Crystal, Symmetry, System, Method, Result
monoclinic Al3Pd7, C2/m, -1.6% biaxial strain in the (010) plane, SevenNet-l3i5 (machine-learned potential), cell volume per atom 14.7 Å^3/atom
monoclinic SeTe2Zn3, Cc, -, DFT-PBEsol, conduction-band effective mass 0.08 mₑ
WMoS3Te, -, "sheet, +3.2% biaxial strain in its plane", HSE06@PBE, calculated energy band gap 1.24 eV
cubic double perovskite Ba2BiO6Ta, -, at 2.5 GPa, DFT-PBEsol, cell volume per atom 15.5 Å^3/atom
double perovskite La2LiO6Ru, -, -1.2% biaxial strain in the (001) plane, DFT-r2SCAN, net magnetization 0.30 μ_B/atom
monoclinic Ge2NbSi2Ti, C2, "-2.4% uniaxial strain along [010], other dimensions held", DFT-r2SCAN, electronic density of states near the Fermi level (within about 0.2 eV) 0.257 states/eV per atom; strain energy E_s 8.249 meV atom⁻¹; σ_uniaxial (tensile > 0) -7.302 GPa
tetragonal BrCl5K2V, I4mm, -, DFT-r2SCAN, "mass per unit volume 2.697 g/cm³; ⟨d_NN⟩ 2.581 Å; lattice parameter along the a axis 6.883 Å; unit-cell edge length c 10.04 Å; ⟨d_NN⟩ (K site, 12-fold coordination) 3.480 Å"
InCrGaF6, C2, -, HISS, net magnetization 0.44 μ_B/atom
tetragonal As2CuIrLa2O2, P-4m2, -3% biaxial strain in the (001) plane, TM, electronic density of states near the Fermi level (within about 0.2 eV) 0.463 states/eV per atom
RuRhNi2Cu8, I4/mmm, -, MACE-MPA-0 (machine-learned potential), incompressibility 154 GPa
hexagonal AsMnTi, P-62m, spins 120° order, DFT-PBEsol, net magnetization 0.00 μ_B/atom
rhombohedral Al3Cd2CrO8, R-3m, -, DFT-r2SCAN, cell volume per atom 10.7 Å^3/atom
PbI2, -, "sheet, -1% biaxial strain in its plane", WC, valence band maximum below the vacuum level 6.25 eV
rhombohedral Co7Mo2Nb4, R3m, -, DFT-PBEsol, net magnetization 0.08 μ_B/atom
La3Pd4Cd4, Immm, -, SevenNet-0 (machine-learned potential), incompressibility 71 GPa
rhombohedral Bi2KO6Ru, R3, -, DFT-PBEsol, net magnetization 0.12 μ_B/atom